HfO6SnSr2 in #83 by PBEsol → formation energy -2.87 eV/atom
MnNi3Pt2 in #123 by WC (remark: doubtful: it includes the strain energy of another functional's geometry) → formation energy -0.06 eV/atom
ordered Zr0.5Ti0.5S2 in #115 by PBEsol → formation energy -1.21 eV/atom
Ag4CuIn2Ni in #25 by PW91 (remark: doubtful: it includes the strain energy of another functional's geometry) → formation energy 0.03 eV/atom
BiSbTe3 in #12 by LDA → formation energy -0.11 eV/atom
Ge2ZrTiO8 in Pmm2 by MACE-MPA-0 (machine-learned potential) (remark: doubtful: it relaxed to a cell whose proportions differ from the given one's by over 8%) → formation energy -2.39 eV/atom
Al5BN6 in #155 by PBE → formation energy -1.14 eV/atom
AuBi2Ga in #156 by PET-OMat-S (machine-learned potential) → formation energy 0.13 eV/atom
Ba4O6Zr in #167 by PBEsol → formation energy -2.92 eV/atom
InAlB2N4 in P3m1 by LDA → formation energy -0.71 eV/atom
Na2NiVO4 in Imma by PBE+U → formation energy -1.98 eV/atom
WNbO4 in Cmmm by PBE → formation energy -2.19 eV/atom